Computed values

When orthorhombic CsAsOF2 (1 0 2) in P212121, no. 19 is calculated with DFT-r2SCAN (remark: perhaps lowered by a distortion), the surface energy σ is 0.19 J m-2.
When monoclinic aluminum antimonide (0 1 0) in Cm, no. 8 is calculated with r²SCAN+rVV10, the surface energy σ is 0.80 J m-2.